At the binary-encounter-Bethe (BEB) theory on G0W0 levels//ωB97X-D3(BJ) level, gaseous Sb(SH)2 (name: bis(sulfanyl)antimony) (remark: not checked against measurements) shows an electron energy at the ionization cross section maximum of 55 eV.
At the binary-encounter-Bethe (BEB) theory on G0W0 levels//ωB97X-D3(BJ) level, gaseous N2H2 (name: diazene) (remark: not checked against measurements) shows an electron energy at the ionization cross section maximum of 85 eV.
According to binary-encounter-Bethe (BEB) theory on G0W0 levels//ωB97X-D3(BJ), gaseous SiS2 (name: silicon disulfide) (remark: not checked against measurements) has an electron energy at the ionization cross section maximum of 58 eV.
According to binary-encounter-Bethe (BEB) theory on G0W0 levels//ωB97X-D3(BJ), gaseous BCl3(py) (name: trichloro(pyridine)boron) (remark: not checked against measurements) has an electron energy at the ionization cross section maximum of 71 eV.
At the binary-encounter-Bethe (BEB) theory on G0W0 levels//ωB97X-D3(BJ) level, gaseous ZnCl (name: zinc monochloride) (remark: not checked against measurements) shows an electron energy at the ionization cross section maximum of 71 eV.
According to binary-encounter-Bethe (BEB) theory on G0W0 levels//ωB97X-D3(BJ), gaseous C6H5Cl (name: chlorobenzene) (remark: not checked against measurements) has an electron energy at the ionization cross section maximum of 72 eV.
According to binary-encounter-Bethe (BEB) theory on G0W0 levels//ωB97X-D3(BJ), gaseous AlCl(NMe2) (name: chloro(dimethylamido)aluminium) (remark: not checked against measurements) has an electron energy at the ionization cross section maximum of 68 eV.
At the binary-encounter-Bethe (BEB) theory on G0W0 levels//ωB97X-D3(BJ) level, gaseous PbCl (name: lead monochloride) (remark: not checked against measurements; too low, as an outer core shell is left out) shows an electron energy at the ionization cross section maximum of 52 eV.